## a-HfSiO$_{4}$, reaction Hf-O + CH3OH → Hf-OCH3 + H-O of one molecule with one Hf-O bond, at one 1.98 Å bond picked for a low transition state, with the attacked Hf bonded to 6 O, and the leaving O to 1 Si and 1 Hf at an angle of 142° to the bond, at the transition state
r²SCAN+rVV10 results
remark: a learned potential made the glass; other bonds change too; the attacked bond doesn't fully break; a higher saddle may lie on the way
Bader charge of the attacked Hf: 2.67 e
Bader charge of the leaving O: -1.48 e
Bader charge of the molecule's O: -1.23 e
Bader charge of the transferred H: 0.63 e